Crystal, Space group, Method, Result
Cs2Li4UO6, P-3m1, r²SCAN, formation energy from the elements -2.3 eV per atom
Sc2GeS4, Fd-3m, PBEsol, CBM effective mass 0.58 m_e